Crystal & Case & Method & Remark & Result \\
\hline
gaseous IrClBr2 & name: dibromochloroiridium & binary-encounter-Bethe (BEB) theory on Hartree-Fock orbitals with an ωB97M-V threshold & not checked against measurements; Hartree-Fock's electronic state may differ from DFT's & total EI cross section (70 eV) 15.0 Å²; total EI cross section (100 eV) 14.4 Å²; total EI cross section (200 eV) 11.3 Å²; total EI cross section (500 eV) 6.56 Å²; total EI cross section (1000 eV) 3.96 Å² \\
hydroxylated (111) surface of bixbyite-type Y$_{2}$O$_{3}$ with a bridging OH coverage of 3.1 nm⁻² & Cl atom (in Cl3Hf; bonded to Hf; accepting an H bond from O) of the adsorbed product of the step O-H* + HfCl4 → O-HfCl3* + HCl, adsorbed at a surface density of 0.52 × 10¹⁴ per cm² & r²SCAN+rVV10 & the product may have lower forms & Cl–Hf bond length 2.41 Å; H-to-acceptor distance in the hydrogen bond received from oxygen 2.34 Å; z coordinate relative to the highest non-hydrogen atom of the slab without adsorbate 2.5 Å \\
adsorbed Pd atom on Pd/Si-terminated Pd$_{2}$Si(0001) (Fe$_{2}$P structure) & unreconstructed, termination with the lowest surface energy & r2SCAN & not checked against measurements; the crystal distorts easily, so it may depend on the cell & effective formation energy at 300 °C relative to the stoichiometric bulk crystal 0.67 eV \\
clean (110) facet of Mo & MoO2Cl2 adsorbed on a full inhibitor layer of hexamethyldisilazane (bound by SiMe3(NHSiMe3) → SiC3H10N* + SiC3H9*; 1.3 per nm²), 1.54 nm² surface unit cell & transition-state theory on optB88-vdW//r²SCAN+rVV10 & not checked against measurements; the adsorbed precursor is ionized, so this holds only at about one per cell; with estimated vibrations & Arrhenius parameter E$_{a}$ of molecular desorption at 400 °C 0.52 eV; log10 of the first-order rate constant for molecular desorption in s⁻¹ at 250 °C 11.4; log10 of the first-order rate constant for molecular desorption in s⁻¹ at 400 °C 12.5; log10 of the first-order rate constant for molecular desorption in s⁻¹ at 550 °C 13.2 \\
gaseous PbMe4 & name: tetramethyllead & ωB97M-V//ωB97X-D3(BJ) & the ion is at best metastable & C 2p AO contribution to the excess-electron MO (optimized anion) 39 %; Pb 6p AO contribution to the excess-electron MO (optimized anion) 23 %; Pb 6s AO contribution to the excess-electron MO (optimized anion) 19 %; C 2s AO contribution to the excess-electron MO (optimized anion) 9 %; H 1s AO contribution to the excess-electron MO (optimized anion) 4 %; residual weight of the relaxed anion's extra-electron orbital after projecting out the occupied free-atom shells 5 % \\
aqueous cleavage of the Ti-N bond of Ti(OOH)(OH)2-NHTi(OH)3 (a cluster model of titanium nitride in peroxide) by OH⁻ & hydrolytic pathway, 1 M etchant, 3 added explicit waters & PBE0-D3(BJ)/SMD//B3LYP-D4 & this method missed its lab check; includes the metal's uptake of water; the metal may hold too few waters; forms with a further bridge, which can be much lower, were left out & G(reactant complex) − G(separated reactants) at 25 °C -29.9 kJ/mol; Gibbs free energy of activation for Ti–N bond cleavage at 25 °C relative to the separated reactants -21.7 kJ/mol; Gibbs free energy of the product complex relative to the separated reactants at 25 °C -122.8 kJ/mol \\
gas-phase electron-impact dissociative ionization RuH(CO)$_{3}$ + e⁻ → CO⁺ + RuH(CO)$_{2}$ + 2e⁻ & - & B2GP-PLYP-D3(BJ)//ωB97X-D3(BJ) & not checked against measurements & thermochemical threshold at 0 K 15.73 eV \\
OSG (SiCOH) with one methyl group per three Si atoms (modeled as Si$_{30}$C$_{10}$O$_{55}$H$_{30}$) & reaction Si-O + H2 → Si-H + H-O of one molecule with one Si-O bond, arithmetic mean across 3 typical bonds & r²SCAN+rVV10 & barely checked against measurements; the glass is a bond-switching model; probably about 0.2 eV too low, to judge by coupled cluster on molecules & transition-state energy relative to the gas-phase molecule and pristine glass 2.64 eV; barrier height from the molecule's lowest-energy configuration adjacent to the bond 2.72 eV \\
(2×1)-reconstructed Si(100) surface with each dimer atom capped by one H & O atom (in C3CoNO4; bonded to N, and to Si of the surface) of reacted Co(CO)3(NO) (inserted into a surface Si-Si bond), adsorbed at a surface density of 0.85 × 10¹⁴ per cm² & PBEsol ΔSCF on r²SCAN+rVV10 geometries & not checked against measurements; other products may be lower; less sure, as electrons probably drifted into a level that the hole pulls down & ΔE$_{B}$(O 1s) relative to N-bonded O in Co(CO)$_{3}$(NO) gas -3.81 eV \\
a-SiCN:H with 21 at.% H (modeled as Si$_{46}$N$_{32}$C$_{26}$H$_{28}$) & reaction Si-H + HF → Si-F + H2 of one molecule with one Si-H bond, at one 1.49 Å bond picked as typical, with the attacked Si bonded to H at 1.49, N at 1.80, C at 1.88 and C at 1.96 Å, and the leaving H to 1 Si & rev-vdW-DF2 on r²SCAN+rVV10 geometries & barely checked against measurements; the glass is a bond-switching model; this glass's gap and easiest reactions may be those of defects; probably about 0.2 eV too low, to judge by coupled cluster on molecules & transition-state energy relative to the gas-phase molecule and pristine glass 1.04 eV; barrier height from the molecule's lowest-energy configuration adjacent to the bond 1.53 eV \\
a 2-atom Ta cluster on bare Ge(100), with buckled dimers (p(2×2)) & lowest form found, including any reaction with the surface & PBEsol & the same calculation in r2SCAN+rVV10 missed its lab check; may include a change of the surface itself; it reacts with the surface, and a lower structure may well be missing & binding energy per atom relative to isolated adatoms (positive = bound) 0.33 eV; formation energy per atom relative to the bulk metal 1.29 eV; average binding energy per atom of the supported cluster, free-atom reference (positive = bound) 7.64 eV \\
gas-phase reaction cyclo[CH(CH3)CH2CH2CH2CH2] → cyclo[C(CH3)CH2CH2CH2CH2] + H & - & r²SCAN-D4//PBE0-D3(BJ) & not checked against measurements & molar enthalpy of reaction at 298 K 365.4 kJ/mol \\